crystal	system	method	remark	minimum E_d over 12 tried directions, any surviving damage [eV]
N4 Si3	nitrogen recoil atom, β-Si3N4 structure, on a threefold axis, bonded to 3 Si, 182-atom cell at 0 K	r2SCAN molecular dynamics	not checked against measurements; the damage lies in a narrow window, as a stronger kick left none	13.7